{"formula": "sapphire (Al₂O₃)", "case": "aluminum interstitial, spin state with total moment 1 μB for defect charge 0 and 0 μB for defect charge -1, metastable form of the defect at charge -1", "xc": "DFT-r2SCAN", "remark": "the carrier changes its orbital on the way; from an extrapolated curve; such barriers missed their lab check, and real ones can be far lower", "Marcus barrier for electron capture in charge state 0 [eV]": 0.20}
{"formula": "diamond cubic Si", "sg": "Fd-3m", "case": "Zn on Si's site next to interstitial F, net spin 1 μB at charge 0 and 0 μB at charge -1", "xc": "DD-r2SCAN", "remark": "such barriers missed their lab check, and real ones can be far lower", "Marcus barrier for electron capture in charge state 0 [eV]": 0.49, "ΔE_b for h⁺ capture (Marcus), initial charge state -1 [eV]": 0.11}
{"formula": "rutile SnO₂", "case": "manganese incorporated on the tin sublattice, total magnetization (μB): 4 for q = +1, 3 for q = 0", "xc": "DD-r2SCAN", "remark": "from an extrapolated curve; such barriers missed their lab check, and real ones can be far lower", "Marcus barrier for electron capture in charge state +1 [eV]": 0.75, "E_b,p (classical, CC diagram, q = 0 before capture) [eV]": 0.01, "ΔE_b for h⁺ capture (Marcus), initial charge state 0 [eV]": 0.01}
{"formula": "β-Ga₂O₃", "sg": "#12", "case": "vacancy–carbon complex (V(O)–C(O)), 3-fold Ga-coordinated O site (mean distance 1.91 Å) and 4-fold Ga-coordinated O site (mean distance 2.01 Å), total magnetic moment 1 μB for q = -1 and 0 μB for q = -2, metastable configuration for q = -2", "xc": "HISS", "remark": "one charge is never the lowest (negative U); the host also self-traps holes; such barriers missed their lab check, and real ones can be far lower", "ΔE_b for h⁺ capture (Marcus), initial charge state -2 [eV]": 2.48}